Calculated properties

With transition-state theory on r²SCAN+rVV10, we obtain for the reaction O-Si(nPr)Cl2* + H2O → O-Si(nPr)Cl(OH)* + HCl (co-reactant's ligand exchange; following O-H* + Si(nPr)Cl3 → O-Si(nPr)Cl2* + HCl; the grafted Si is bonded to one O of the surface) on hydroxylated (101) surface of α-cristobalite SiO$_2$, 4.9 OH nm⁻², all single silanols (1.63 nm² cell) (remark: this method missed its lab check on barriers) a log10 of the reaction rate per free site in s⁻¹ from the gas at 1 Torr and 100 °C of -0.3, a log10 of the reaction rate per free site in s⁻¹ from the gas at 1 Torr and 200 °C of 0.1, a log10 of the reaction rate per free site in s⁻¹ from the gas at 1 Torr and 300 °C of 0.4, a log10 of the reaction rate per free site in s⁻¹ from the gas at 1 Torr and 400 °C of 0.6, a log₁₀ of the first-order rate constant for reaction from the adsorbed state, in s⁻¹, at 100 °C of 3.0 and a log₁₀ of the first-order rate constant for reaction from the adsorbed state, in s⁻¹, at 200 °C of 4.9.